Computed values

Mn2AuC [P63/mmc]
functional: r²SCAN
absolute value of the nuclear quadrupole coupling constant of gold: 214 MHz
highest-frequency Au NQR line: 107 MHz
electric field gradient V$_{zz}$ at C: 0.28 ×10²¹ V/m²

Ti$_3$TaC$_4$ [Cmmm, orthorhombic]
functional: r²SCAN
phonon contribution to the Helmholtz free energy (T = 600 K): -7 meV atom⁻¹